Simulation summary

| Crystal | Symmetry | System | Theory | Remark | Result |
|---|---|---|---|---|---|
| hexagonal Ge2V | P6_222, #180 | biaxial ε_∥ = -2%, (0001) plane | r2SCAN | - | energy relative to the unstrained structure 13.22 meV per atom; half-trace of the in-plane stress tensor (compression negative) -7.281 GPa |
| TiNb2Ru4Al | R-3m | +2% biaxial strain in the (0001) plane | SevenNet-0 (machine-learned potential) | - | energy relative to the unstrained structure 6.763 meV per atom; half-trace of the in-plane stress tensor (compression negative) 3.464 GPa |
| δ′-NTi2 | - | uniaxial strain ∥ [001]: -1.2% | GFN1-xTB (tight binding) | - | energy relative to the unstrained structure 0.444 meV per atom; uniaxial normal stress (compression negative) -1.385 GPa |
| orthorhombic AgCu4Pt3 | Pmm2, #25 | -3% strain along the [010] axis, no transverse cell relaxation | PET-MAD-S 1.6 (machine-learned potential) | - | energy relative to the unstrained structure 7.810 meV per atom; uniaxial normal stress (compression negative) -6.182 GPa |
| rhombohedral AgMg4Pt2 | R-3m, #166 | biaxial ε_∥ = -2.4%, (0001) plane | r2SCAN | doubtful | energy relative to the unstrained structure 10.47 meV per atom |
| rhombohedral Pb5Se7SnZn | R3m, #160 | uniaxial strain ∥ [0001]: +1% | BEEF-vdW | - | energy relative to the unstrained structure 0.117 meV per atom; uniaxial normal stress (compression negative) 0.164 GPa |
| Ga2PAs | Cm | +2% biaxial strain in the (010) plane | PET-OMat-S (machine-learned potential) | - | energy relative to the unstrained structure 7.936 meV per atom; half-trace of the in-plane stress tensor (compression negative) 2.799 GPa |
| Cu2Sb-type AlGeMn | P4/nmm, #129 | +1% strain along the [100] axis, no transverse cell relaxation | r2SCAN | doubtful | energy relative to the unstrained structure 0.705 meV per atom; uniaxial normal stress (compression negative) 1.615 GPa |
| anti-Ruddlesden–Popper As2Ca4O | I4/mmm, #139 | +1.5% equibiaxial strain in (100), other strain components zero | PET-MAD-S 1.6 (machine-learned potential) | - | energy relative to the unstrained structure 4.725 meV per atom; half-trace of the in-plane stress tensor (compression negative) 2.148 GPa |
| tetragonal Ag3Pt4Sn | I4/mmm, #139 | biaxial ε_∥ = +2.4%, (110) plane | PET-OMAD-S (machine-learned potential) | - | energy relative to the unstrained structure 12.51 meV per atom; half-trace of the in-plane stress tensor (compression negative) 5.240 GPa |
| monoclinic C16H10HgN4S4 | C2, #5 | -2.4% equibiaxial strain in (001), other strain components zero | PET-OMAD-S+D3(BJ) (machine-learned potential) | - | energy relative to the unstrained structure 1.275 meV per atom; half-trace of the in-plane stress tensor (compression negative) -0.822 GPa |
| monoclinic BN2Sc | C2/m, #12 | uniaxial strain ∥ [100]: -2% | PET-OMat-S (machine-learned potential) | - | energy relative to the unstrained structure 4.012 meV per atom; uniaxial normal stress (compression negative) -6.813 GPa |